DFT results

ferroelectric Pca2_1 Hf₀.₅Zr₀.₅O₂(001) film sandwiched between W(110) electrodes under short-circuit conditions, 8 cation planes thick, ordered alloy, bcc W strained to fit the film, abrupt single-domain model, polarization counted from cubic fluorite, with Mg in place of all the outermost cations and 1 O removed for each outermost cation at its top interface, polarized toward the top interface; LDA on r2SCAN+rVV10 geometries (remark: the same calculation in HSE06 missed its lab check; the film became distorted at an interface); electron barrier height for polarization directed away from the interface: 1.31 eV; n-type SBH (polarization into the interface): 1.96 eV; p-type SBH (polarization away from the interface): 2.69 eV; hole SBH at the interface on the head side of the polarization vector: 2.04 eV
ferroelectric Pca2_1 Hf₀.₅Zr₀.₅O₂(001) film sandwiched between Mo(110) electrodes under short-circuit conditions, 8 cation planes thick, ordered alloy, bcc Mo strained to the oxide's in-plane lattice, abrupt single-domain model, P relative to fluorite (cubic), top Mo electrode with its interface plane replaced by Nb, P away from the top interface; TASK on r2SCAN+rVV10 geometries (remark: the same calculation in HSE06 missed its lab check); electron barrier height for polarization directed away from the interface: 1.33 eV; n-type SBH (polarization into the interface): 1.94 eV; p-type SBH (polarization away from the interface): 4.02 eV; hole SBH at the interface on the head side of the polarization vector: 3.41 eV
shorted capacitor of tetragonal (P42/nmc) Hf0.5Zr0.5O2 (100) between O-ended RuO2(100) electrodes, 8 cation planes thick, ordered alloy, clamped to the polar phase's lattice, pseudocubic indices, fourfold axis in the plane along the polar phase's long axis, rutile RuO2 strained to fit the film, abrupt single-domain model; PBEsol on r2SCAN+rVV10 geometries (remark: the same calculation in HSE06 missed its lab check; an electrode reconstructed); n-type Schottky barrier height ΦBn (mean of the two interfaces): 2.46 eV; hole injection barrier averaged over the top and bottom electrodes: 1.74 eV
slab of hexagonal wurtzite ZnO(0001) in contact on both sides with the (0001) surface of short-circuited hafnium electrodes, film of 8 cation planes, hcp Hf strained in-plane to the film, one polarization domain; r2SCAN+rVV10 (remark: the same calculation in HSE06 missed its lab check; an interface reacted; sensitive to the k-mesh; a band edge is near the Fermi level in r2SCAN+rVV10, so carriers may spill into the film); electron barrier height for polarization directed away from the interface: -0.16 eV; n-type SBH (polarization into the interface): 0.06 eV; p-type SBH (polarization away from the interface): 1.34 eV; hole SBH at the interface on the head side of the polarization vector: 1.12 eV
a shorted capacitor of tetragonal (P4mm) PbZr0.5Ti0.5O3 (001) between Cr(001) electrodes, 16 cation planes thick, ending in (Zr,Ti)O2 below and PbO above, ordered alloy, bcc Cr strained to fit the film, abrupt single-domain model, polarized toward the top interface; spin-polarized r2SCAN+rVV10 on geometries relaxed without spin (remark: the same calculation in HSE06 missed its lab check; sensitive to spin); electron barrier height for polarization directed away from the interface: 0.60 eV; n-type SBH (polarization into the interface): 0.15 eV; p-type SBH (polarization away from the interface): 2.20 eV; hole SBH at the interface on the head side of the polarization vector: 2.66 eV
ferroelectric Pca2_1 Hf₀.₅Zr₀.₅O₂(111) film sandwiched between Ru(0001) electrodes under short-circuit conditions, 6 cation planes thick, ordered alloy, hcp Ru strained to fit the film, single domain, polarization counted from cubic fluorite, with Ga in place of all the outermost cations and 1/2 O removed for each outermost cation at its top interface, polarized away from the top interface; PBEsol with a finer k-mesh on r2SCAN+rVV10 geometries (remark: the same calculation in HSE06 missed its lab check); electron barrier height for polarization directed away from the interface: 1.91 eV; n-type SBH (polarization into the interface): 1.74 eV; p-type SBH (polarization away from the interface): 2.03 eV; hole SBH at the interface on the head side of the polarization vector: 2.21 eV
shorted capacitor of polar (Pca21) Hf0.5Zr0.5O2 (001) on Ti-ended TiN(111) and under Mo(110), 8 cation planes thick, ordered alloy, rock-salt TiN and bcc Mo strained to fit the film, abrupt single-domain model, polarization counted from cubic fluorite, polarized away from the top interface; TASK on r2SCAN+rVV10 geometries (remark: the same calculation in HSE06 missed its lab check; the film became distorted at an interface); electron barrier height for polarization directed away from the interface: 1.77 eV; n-type SBH (polarization into the interface): 0.53 eV; p-type SBH (polarization away from the interface): 3.52 eV; hole SBH at the interface on the head side of the polarization vector: 4.76 eV
a shorted capacitor of wurtzite Al0.67Sc0.33N (0001) on Pt(111) and under Zr-ended ZrN(111), 8 cation planes thick, ordered alloy with zigzag chains of the rarer cation, fcc Pt and rock-salt ZrN strained to fit the film, abrupt single-domain model, polarized toward the top interface; PBEsol on r2SCAN+rVV10 geometries (remark: the same calculation in HSE06 missed its lab check; a band edge may be pinned at the Fermi level); electron barrier height for polarization directed away from the interface: 1.38 eV; n-type SBH (polarization into the interface): 0.23 eV; p-type SBH (polarization away from the interface): 1.14 eV; hole SBH at the interface on the head side of the polarization vector: 2.29 eV